Crystal  Symmetry  System  Theory  Remark  Electron affinity χ [eV]
Ga6Te2Se3S  Cm  sheet, 1 layer  HSE06+D3(BJ)  doubtful  3.4